DFT results

Formula	Space group	Theory	Result
Pd9Hf5P7	Amm2, No. 38	DFT-r2SCAN	computed SOC-corrected band gap 0.00 eV
PtRhTa2	P4/mmm, No. 123	DFT-r2SCAN	compression modulus 263 GPa
PtRhRu4	C2/m, No. 12	DFT-r2SCAN	ε2^inter(0.5 eV) 130; ε2^inter(0.75 eV) 138; ε2^inter(1 eV) 117; ε2^inter(1.25 eV) 79; ε2^inter(1.5 eV) 62; ε2^inter(2 eV) 46
Sn2Ni2La	P2_1/m, No. 11	DFT-r2SCAN	NN Ni–Sn separation 2.52 Å; NN La–Ni separation 3.02 Å
Bi2Ag2S3Cl2	P-1, No. 2	DFT-r2SCAN	hole band mass in a direction inclined at 7° to [100] 1.1 m₀; effective mass of holes at 8° to the c-axis 2.1 m₀; hole effective mass along b* 36 m₀
FeCaTeO6	P-31c, No. 163	r2SCAN+U	electron effective mass in the ab plane 2.1 m₀; c-axis electron effective mass 5.2 m₀
Ag2Cs3I2Br3	I4/mmm, No. 139	r2SCAN shifted to the HSE06 gap + SOC	computed E_onset − Eg 1.59 eV; lowest photon energy with direct absorption coefficient α_dir ≥ 10 μm⁻¹ 4.35 eV; direct contribution to the absorption coefficient at 589 nm 0.00 per μm; theoretical maximum power conversion efficiency of a 0.5 μm thick solar cell from direct absorption 0.5 %
PdF4	Fdd2, No. 43	DFT-r2SCAN	C44 23.6 GPa; C55 19.2 GPa; C66 41.7 GPa
PdSc3Si3	C2/m, No. 12	DFT-r2SCAN	C46 5.6 GPa
NbSeSCl2	P-1, No. 2	r2SCAN+rVV10 shifted to the HSE06 gap	static index of refraction (electronic only) 2.47; optical permittivity ε_opt 6.11; index of refraction at 589 nm 2.65; zero-frequency electronic birefringence Δn(0) 0.164; birefringence at 589 nm 0.250; lowest photon energy with direct absorption coefficient α_dir ≥ 1 μm⁻¹ 2.51 eV
Os2SrBa3O9	P-3m1, No. 164	DFT-HSE06	computed direct gap Eg^dir 2.49 eV
HfMnCa2O6	P2_1/c, No. 14	r2SCAN+U	magnetic moment per atom 0.0 Bohr magnetons per atom
Ag6TlF12	R-3, No. 148	DFT-r2SCAN	C11 75.9 GPa; C12 52.8 GPa; C13 62.3 GPa; C33 91.1 GPa; C44 14.6 GPa; C14 -0.4 GPa
Fe2Li6O7	P-1, No. 2	r2SCAN+U	largest spin magnetic moment in an atom-centered sphere 3.17 μ_B
ZrTiSnC	P-3m1	DFT-r2SCAN	perceptual lightness L* 75; CIELAB a* -2; CIELAB yellow-blue coordinate b* 1; C* 2
Sr2CuSi2O7	P-421m	r2SCAN shifted to the HSE06 gap	ordinary index no at 589 nm (E ⊥ c) 1.68; refractive index along the c axis at 589 nm 1.64
Ga5CuIrLa	Imm2, No. 44	DFT-r2SCAN	N_5d(EF) of La in states/(eV·La atom) 0.53; N_4f(EF) of La in states/(eV·La atom) 0.13; N_5d(EF) of Ir in states/(eV·Ir atom) 0.40; N_3d(EF) of Cu in states/(eV·Cu atom) 0.11; N_4s(EF) of Ga in states/(eV·Ga atom) 0.055; N_4p(EF) of Ga in states/(eV·Ga atom) 0.23
WAcO4Br	C2/m, No. 12	DFT-r2SCAN	actinium 6d occupation number per atom 1.0; band center ε_6d − E_VBM of occupied Ac states -3.43 eV; actinium 5f occupation number per atom 0.4; band center ε_5f − E_VBM of occupied Ac states -2.78 eV; tungsten 5d occupation number per atom 3.1; band center ε_5d − E_VBM of occupied W states -4.96 eV
MnF3	C2/c, No. 15	DFT-HSE06	computed energy band gap 2.4 eV
PtSrSb	P-6m2, No. 187	r2SCAN+rVV10	maximum ρλ over the transport axes 210 ×10⁻¹⁶ Ω m²
Zn6RhMg2	P-3m1, No. 164	DFT-r2SCAN	Vzz at the Mg nucleus 1.35 ×10²¹ V/m²; magnesium electric field gradient (EFG) asymmetry parameter 0.00; Mg quadrupolar coupling magnitude 6.47 MHz; highest Mg NQR frequency 1.94 MHz; Vzz at the Rh nucleus -4.95 ×10²¹ V/m²; rhodium electric field gradient (EFG) asymmetry parameter 0.00
Ga6Mg2Ca	P6/mmm, No. 191	DFT-r2SCAN	atomic volume 20 Å3/atom
C16H18Cu3N2O18P4	P-1, No. 2	r2SCAN+rVV10	computed energy band gap 1.7 eV
BiAgPd2	P4/mmm, No. 123	DFT-r2SCAN	g(EF) 0.33 per eV per atom
MoSmBa2O6	P-1, No. 2	r2SCAN+U	Bader volume averaged over Ba sites 23.1 Å^3; Bader volume averaged over Sm sites 14.7 Å^3; Bader volume averaged over Mo sites 9.2 Å^3; Bader volume averaged over O sites 13.9 Å^3
Hf6MnIr5	Immm	DFT-r2SCAN	atomic volume 17 Å3/atom
Ni4BP	P4/mmm, No. 123	DFT-r2SCAN	perceptual lightness L* 78; CIELAB a* 5; CIELAB yellow-blue coordinate b* 4; C* 6
Ta5NbW6	Immm	DFT-r2SCAN	C11 350 GPa; C12 193 GPa; C13 222 GPa; C22 375 GPa; C23 194 GPa; C33 348 GPa
BaK2SiTe4	I-42m, No. 121	r2SCAN+rVV10	mh* (ab plane) 0.70 m₀; hole effective mass along c 1.7 m₀
InMg2SbN4	Pmn2_1, No. 31	DFT-r2SCAN	Pugh's ductility index (B/G) 2.04; longitudinal wave velocity 6.53 km/s; transverse speed of sound 3.56 km/s; vm 3.97 km/s; θD 491 K; theoretical minimum κL 1.3 W/m·K
Hg2KRbBr6	R3, No. 146	r2SCAN+rVV10	computed direct gap Eg^dir 0.36 eV; computed SOC-corrected band gap 0.33 eV
CmIr2	Fd-3m, No. 227	DFT-r2SCAN	logarithmic volume derivative of the magnetic moment 0.15; inverse volume compressibility 207 GPa